Calculated properties

Gd2Mn3Cu9P7 in P-6 / r²SCAN / n(Gd 5d) per atom summed over filled states: 2.3 / n(Gd 4f) per atom summed over filled states: 7.1 / DOS-weighted average of E − E_F over occupied Gd 4f states: -5.62 eV / n(Mn 3d) per atom summed over filled states: 5.6 / DOS-weighted average of E − E_F over occupied Mn 3d states: -3.54 eV / n(Cu 3d) per atom summed over filled states: 9.7
Nb3Rh2Au in P4/mmm / r²SCAN / n(Nb 4d) per atom summed over filled states: 4.2 / DOS-weighted average of E − E_F over occupied Nb 4d states: -2.33 eV / n(Rh 4d) per atom summed over filled states: 8.2 / DOS-weighted average of E − E_F over occupied Rh 4d states: -3.02 eV / n(Au 5d) per atom summed over filled states: 9.5 / DOS-weighted average of E − E_F over occupied Au 5d states: -5.35 eV
Ca2Pd2AgIn5 in No. 127 / r²SCAN / n(In 5p) per atom summed over filled states: 2.4 / DOS-weighted average of E − E_F over occupied In 5p states: -2.77 eV
TlPaNpO6 in No. 74 / r²SCAN / n(O 2p) per atom summed over filled states: 4.5 / centroid of the occupied O 2p PDOS (E_VBM = 0): -2.39 eV
Tl4NpS4 in C2/m / r2SCAN+rVV10 / n(S 3p) per atom summed over filled states: 4.5 / centroid of the occupied S 3p PDOS (E_VBM = 0): -2.38 eV
Zr2NiAs in No. 38 / r²SCAN / n(As 4p) per atom summed over filled states: 3.8 / DOS-weighted average of E − E_F over occupied As 4p states: -4.30 eV
ZnMn(SeO4)2 in I-4m2 / r2SCAN+U / n(O 2p) per atom summed over filled states: 4.9 / centroid of the occupied O 2p PDOS (E_VBM = 0): -3.12 eV
C16H20CoN14S2 in No. 2 / r2SCAN+rVV10 / n(H 1s) per atom summed over filled states: 0.6 / centroid of the occupied H 1s PDOS (E_VBM = 0): -6.87 eV / n(S 3p) per atom summed over filled states: 4.4 / centroid of the occupied S 3p PDOS (E_VBM = 0): -2.41 eV
Ba3Pt4In4 in No. 71 / r²SCAN / n(Ba 5p) per atom summed over filled states: 5.9 / DOS-weighted average of E − E_F over occupied Ba 5p states: -13.48 eV / n(Pt 5d) per atom summed over filled states: 9.3 / DOS-weighted average of E − E_F over occupied Pt 5d states: -2.79 eV / n(In 5s) per atom summed over filled states: 1.3 / DOS-weighted average of E − E_F over occupied In 5s states: -5.53 eV
SrRhPdSnSb in No. 129 / r²SCAN / n(Sn 5p) per atom summed over filled states: 2.9 / DOS-weighted average of E − E_F over occupied Sn 5p states: -3.01 eV / n(Sb 5s) per atom summed over filled states: 1.6 / DOS-weighted average of E − E_F over occupied Sb 5s states: -10.26 eV / n(Sb 5p) per atom summed over filled states: 3.6 / DOS-weighted average of E − E_F over occupied Sb 5p states: -3.76 eV
GdV2Al20 in No. 227 / r²SCAN / n(Gd 5d) per atom summed over filled states: 2.6 / DOS-weighted average of E − E_F over occupied Gd 5d states: -3.13 eV / n(Gd 4f) per atom summed over filled states: 7.1 / DOS-weighted average of E − E_F over occupied Gd 4f states: -5.30 eV / n(V 3d) per atom summed over filled states: 4.3 / DOS-weighted average of E − E_F over occupied V 3d states: -2.14 eV
Mg2Ir5B2As in No. 127 / r²SCAN / n(Ir 5d) per atom summed over filled states: 8.1 / DOS-weighted average of E − E_F over occupied Ir 5d states: -3.67 eV / n(B 2p) per atom summed over filled states: 2.6 / DOS-weighted average of E − E_F over occupied B 2p states: -5.70 eV / n(As 4s) per atom summed over filled states: 1.6 / DOS-weighted average of E − E_F over occupied As 4s states: -12.80 eV